Calculated properties

r2SCAN+rVV10 gives platinum(110) deposited on Gd2BiO2(101) an interface separation energy of 2.61 J m⁻², a closest atomic contact across the interface of 2.15 Å and a contact potential difference V_CPD of 1.77 eV.
r2SCAN+rVV10 gives C2/m Ga2O3(100) on P31c Si3N4(10-10) an interface separation energy of 1.69 J m⁻², a closest atomic contact across the interface of 1.64 Å and an interface dipole (ID) of 0.198 eV.